Task: estimate the r2SCAN+rVV10 result for SiMe3Cl adsorbed on Si(100)-(2×1), with one OH and one H on each dimer, and every OH on the same side of the row (0.85 intact molecules per nm²).
Answer: surface deformation energy 0.17 eV, adsorbate strain energy (distortion/interaction analysis) 0.03 eV, interaction energy of the deformed adsorbate and surface -0.67 eV and E_ads,nl (nonlocal dispersion part of the adsorption energy) -0.27 eV

Q: What does r2SCAN+rVV10 give for SiCl4 adsorbed on α-quartz SiO2(10-10) with 7.6 vicinal silanols per nm² (0.76 intact molecules per nm²)?
A: The surface deformation energy is 0.01 eV, the adsorbate strain energy (distortion/interaction analysis) is 0.00 eV, the interaction energy of the deformed adsorbate and surface is -0.39 eV, the E_ads,nl (nonlocal dispersion part of the adsorption energy) is -0.25 eV, the adsorption ΔZPE is 0.01 eV and the maximum adsorbate vibrational wavenumber (harmonic approximation) is 613 cm^-1.

Q: What does r2SCAN+rVV10 give for CH3 on TiN(111) with surface NH groups at full coverage in the next nitrogen lattice positions (1.08 intact molecules per nm²) (remark: an idealized termination; at best metastable, as a reacted form is lower in r2SCAN+rVV10; a bond of the surface opens)?
A: The surface deformation energy is 1.37 eV, the adsorbate strain energy (distortion/interaction analysis) is 0.44 eV, the interaction energy of the deformed adsorbate and surface is -3.11 eV, the E_ads,nl (nonlocal dispersion part of the adsorption energy) is -0.18 eV, the adsorption ΔZPE is 0.23 eV and the maximum adsorbate vibrational wavenumber (harmonic approximation) is 2967 cm^-1.

Q: What does r2SCAN+rVV10 give for CF2 on the Ru(0001) surface covered by one monolayer of H occupying fcc threefold hollows (0.99 intact molecules per nm²) (remark: at best metastable, as a reacted form is lower in r2SCAN+rVV10; a bond of the surface opens)?
A: The surface deformation energy is 1.39 eV, the adsorbate strain energy (distortion/interaction analysis) is 0.12 eV, the interaction energy of the deformed adsorbate and surface is -3.18 eV, the E_ads,nl (nonlocal dispersion part of the adsorption energy) is -0.23 eV, the adsorption ΔZPE is 0.08 eV and the maximum adsorbate vibrational wavenumber (harmonic approximation) is 1045 cm^-1.

Q: What does r2SCAN+rVV10 give for HF adsorbed on chlorinated α-Al2O3(0001), with 5.1 terminal Cl and 5.1 bridging OH per nm² (coverage 0.73 per nm², intact)?
A: The surface deformation energy is 0.19 eV, the adsorbate strain energy (distortion/interaction analysis) is 0.02 eV, the interaction energy of the deformed adsorbate and surface is -0.73 eV, the E_ads,nl (nonlocal dispersion part of the adsorption energy) is -0.11 eV, the adsorption ΔZPE is 0.07 eV and the maximum adsorbate vibrational wavenumber (harmonic approximation) is 3453 cm^-1.

Q: What does r2SCAN+rVV10 give for O3 on beta-Si3N4 (0001) having 6.0 NH2/nm² plus 6.0 NH/nm² (0.67 intact molecules per nm²) (remark: the gap nearly closes, so it's sensitive to the cell and method; at best metastable, as a reacted form is lower in r2SCAN+rVV10)?
A: The surface deformation energy is 0.06 eV, the adsorbate strain energy (distortion/interaction analysis) is 0.07 eV, the interaction energy of the deformed adsorbate and surface is -0.75 eV, the E_ads,nl (nonlocal dispersion part of the adsorption energy) is -0.12 eV, the adsorption ΔZPE is 0.01 eV and the maximum adsorbate vibrational wavenumber (harmonic approximation) is 1109 cm^-1.

Task: estimate the r2SCAN+rVV10 result for Si2Cl6 adsorbed on hydroxylated anatase TiO2(001), with 4.7 terminal OH per nm² (coverage 0.78 per nm², intact) (remark: the real surface's reconstruction is left out).
Answer: surface deformation energy 2.22 eV, adsorbate strain energy (distortion/interaction analysis) 2.75 eV, interaction energy of the deformed adsorbate and surface -5.96 eV and E_ads,nl (nonlocal dispersion part of the adsorption energy) -0.70 eV

Q: What does r2SCAN+rVV10 give for CH2/m-HfO2(-111) (clean surface) (0.76 intact molecules per nm²) (remark: a bond of the surface opens)?
A: The surface deformation energy is 0.95 eV, the adsorbate strain energy (distortion/interaction analysis) is 0.31 eV, the interaction energy of the deformed adsorbate and surface is -4.27 eV, the E_ads,nl (nonlocal dispersion part of the adsorption energy) is -0.13 eV, the adsorption ΔZPE is 0.26 eV and the maximum adsorbate vibrational wavenumber (harmonic approximation) is 3062 cm^-1.

Q: What does r2SCAN+rVV10 give for Ti(NMe2)4 adsorbed on Mo(110), with half a layer of O in threefold hollows (2×1) (0.89 intact molecules per nm²) (remark: at best metastable, as a reacted form is lower in r2SCAN+rVV10)?
A: The surface deformation energy is 0.62 eV, the adsorbate strain energy (distortion/interaction analysis) is 2.68 eV, the interaction energy of the deformed adsorbate and surface is -5.52 eV and the E_ads,nl (nonlocal dispersion part of the adsorption energy) is -1.32 eV.

Task: estimate the r2SCAN+rVV10 result for HfCl4/diamond(111) with 1 ML of H atop the surface C atoms (1.14 intact molecules per nm²).
Answer: surface deformation energy 0.00 eV, adsorbate strain energy (distortion/interaction analysis) 0.00 eV, interaction energy of the deformed adsorbate and surface -0.39 eV, E_ads,nl (nonlocal dispersion part of the adsorption energy) -0.33 eV, adsorption ΔZPE 0.01 eV and maximum adsorbate vibrational wavenumber (harmonic approximation) 399 cm^-1